Sr2Cu2Ga (C2/c)
functional: r²SCAN
interband imaginary permittivity ε″ at 0.5 eV: 72
interband imaginary permittivity ε″ at 0.75 eV: 48
interband imaginary permittivity ε″ at 1 eV: 35
interband imaginary permittivity ε″ at 1.25 eV: 25
interband imaginary permittivity ε″ at 1.5 eV: 19
interband imaginary permittivity ε″ at 2 eV: 13

Ag9Au2Zn (P4/mmm)
functional: r²SCAN
interband imaginary permittivity ε″ at 3 eV: 2.2
interband imaginary permittivity ε″ at 5 eV: 4.1

Mg3In2Sn2 (C2/m)
functional: r²SCAN
interband imaginary permittivity ε″ at 3 eV: 19
interband imaginary permittivity ε″ at 5 eV: 2.9

BaMg3Al2 (C2/m)
functional: r²SCAN
interband imaginary permittivity ε″ at 3 eV: 11
interband imaginary permittivity ε″ at 5 eV: 2.5

LaPtP (P-6m2)
functional: r²SCAN
interband imaginary permittivity ε″ at 3 eV: 12
interband imaginary permittivity ε″ at 5 eV: 9.0

Gd4C2Br3 (Pnma)
functional: r²SCAN
interband imaginary permittivity ε″ at 3 eV: 4.9
interband imaginary permittivity ε″ at 5 eV: 4.3

La3Pd2Al7 (R-3m)
functional: r²SCAN
interband imaginary permittivity ε″ at 0.5 eV: 63
interband imaginary permittivity ε″ at 0.75 eV: 42
interband imaginary permittivity ε″ at 1 eV: 36
interband imaginary permittivity ε″ at 1.25 eV: 28
interband imaginary permittivity ε″ at 1.5 eV: 25
interband imaginary permittivity ε″ at 2 eV: 26

Nb10Ge6C (P-31m)
functional: r²SCAN
interband imaginary permittivity ε″ at 3 eV: 15
interband imaginary permittivity ε″ at 5 eV: 13

La5Ru2Ag (I4/mcm)
functional: r²SCAN
interband imaginary permittivity ε″ at 0.5 eV: 98
interband imaginary permittivity ε″ at 0.75 eV: 62
interband imaginary permittivity ε″ at 1 eV: 46
interband imaginary permittivity ε″ at 1.25 eV: 35
interband imaginary permittivity ε″ at 1.5 eV: 29
interband imaginary permittivity ε″ at 2 eV: 22

HgPtCl5 (C2/c)
functional: r2SCAN+rVV10
interband imaginary permittivity ε″ at 0.5 eV: 0.25
interband imaginary permittivity ε″ at 0.75 eV: 0.06
interband imaginary permittivity ε″ at 1 eV: 0.04
interband imaginary permittivity ε″ at 1.25 eV: 0.16
interband imaginary permittivity ε″ at 1.5 eV: 0.35
interband imaginary permittivity ε″ at 2 eV: 0.73

TaPd4Cu3 (I4/mmm)
functional: r²SCAN
interband imaginary permittivity ε″ at 3 eV: 18
interband imaginary permittivity ε″ at 5 eV: 6.8

Mg2ZrRh2 (Cmmm)
functional: r²SCAN
interband imaginary permittivity ε″ at 3 eV: 12
interband imaginary permittivity ε″ at 5 eV: 9.6

B2 ScIr (Pm-3m)
functional: r²SCAN
interband imaginary permittivity ε″ at 3 eV: 6.2
interband imaginary permittivity ε″ at 5 eV: 21

BaCa2Zn6 (P6/mmm)
functional: r²SCAN
interband imaginary permittivity ε″ at 0.5 eV: 89
interband imaginary permittivity ε″ at 0.75 eV: 43
interband imaginary permittivity ε″ at 1 eV: 29
interband imaginary permittivity ε″ at 1.25 eV: 22
interband imaginary permittivity ε″ at 1.5 eV: 17
interband imaginary permittivity ε″ at 2 eV: 6.8

La2Cu3Ga (Pmm2)
functional: r²SCAN
interband imaginary permittivity ε″ at 0.5 eV: 115
interband imaginary permittivity ε″ at 0.75 eV: 64
interband imaginary permittivity ε″ at 1 eV: 46
interband imaginary permittivity ε″ at 1.25 eV: 27
interband imaginary permittivity ε″ at 1.5 eV: 22
interband imaginary permittivity ε″ at 2 eV: 9.7

Y2MgCu9 (R-3m)
functional: r²SCAN
interband imaginary permittivity ε″ at 0.5 eV: 118
interband imaginary permittivity ε″ at 0.75 eV: 92
interband imaginary permittivity ε″ at 1 eV: 49
interband imaginary permittivity ε″ at 1.25 eV: 32
interband imaginary permittivity ε″ at 1.5 eV: 22
interband imaginary permittivity ε″ at 2 eV: 15

CaAgGa3 (Cmcm)
functional: r²SCAN
interband imaginary permittivity ε″ at 3 eV: 16
interband imaginary permittivity ε″ at 5 eV: 4.9

LaMgIr (P-62m)
functional: r²SCAN
interband imaginary permittivity ε″ at 3 eV: 15
interband imaginary permittivity ε″ at 5 eV: 7.7

CoAl2 (Fddd)
functional: r²SCAN
interband imaginary permittivity ε″ at 3 eV: 14
interband imaginary permittivity ε″ at 5 eV: 11

SrCaInSn (F-43m)
functional: r²SCAN
interband imaginary permittivity ε″ at 0.5 eV: 30
interband imaginary permittivity ε″ at 0.75 eV: 21
interband imaginary permittivity ε″ at 1 eV: 17
interband imaginary permittivity ε″ at 1.25 eV: 17
interband imaginary permittivity ε″ at 1.5 eV: 14
interband imaginary permittivity ε″ at 2 eV: 8.8

Hf2PtAu3 (P4mm)
functional: r²SCAN
interband imaginary permittivity ε″ at 3 eV: 17
interband imaginary permittivity ε″ at 5 eV: 15

Pd2CuAl (Fm-3m)
functional: r²SCAN
interband imaginary permittivity ε″ at 3 eV: 7.6
interband imaginary permittivity ε″ at 5 eV: 6.0

Pd9PtZn2 (P4/mmm)
functional: r²SCAN
interband imaginary permittivity ε″ at 0.5 eV: 113
interband imaginary permittivity ε″ at 0.75 eV: 86
interband imaginary permittivity ε″ at 1 eV: 62
interband imaginary permittivity ε″ at 1.25 eV: 38
interband imaginary permittivity ε″ at 1.5 eV: 27
interband imaginary permittivity ε″ at 2 eV: 17

CaAg10In2 (Fmmm)
functional: r²SCAN
interband imaginary permittivity ε″ at 0.5 eV: 135
interband imaginary permittivity ε″ at 0.75 eV: 78
interband imaginary permittivity ε″ at 1 eV: 46
interband imaginary permittivity ε″ at 1.25 eV: 25
interband imaginary permittivity ε″ at 1.5 eV: 18
interband imaginary permittivity ε″ at 2 eV: 8.8